{"compound": "BiHg2SbO6", "space_group": "R-3, no. 148", "method": "DFT-r2SCAN", "median of the optical transition energies [eV]": 6.036}
{"compound": "SnGd4PTe2", "space_group": "Cmmm, no. 65", "system": "P2/m order with 62% unlike pairs", "method": "DFT-PBEsol", "theoretical bandgap energy [eV]": 0.00}
{"compound": "TiLa3Sb5", "space_group": "P63/mcm, no. 193", "system": "-3% uniaxial strain along [11-20]", "method": "DFT-r2SCAN", "remark": "doubtful", "DOS within ~0.4 eV of E_F [states/eV per atom]": 0.378}
{"compound": "CoIrLu2", "space_group": "P4/mmm, no. 123", "method": "DFT-HSE06", "DOS within ~0.2 eV of E_F [states/eV per atom]": 0.310, "DOS spin polarization near E_F [%]": -1.67, "maximum local spin moment [μB]": 1.583}
{"compound": "TiNi6Zn", "space_group": "P-6m2", "method": "DFT-PBEsol", "formation energy per atom [eV atom⁻¹]": -0.28}
{"compound": "Zr5SSe8Te", "space_group": "P3m1", "method": "rev-vdW-DF2", "DOS within ~0.4 eV of E_F [states/eV per atom]": 0.198}
{"compound": "NiPt2Co2", "space_group": "Imm2, no. 44", "system": "-2.25% biaxial strain in the (001) plane", "method": "EAM (force field)", "mean atomic volume [Å³/atom]": 12.2}
{"compound": "Zr4P3O", "space_group": "Cmmm, no. 65", "method": "DFT-PBEsol", "formation energy per atom [eV atom⁻¹]": -1.59}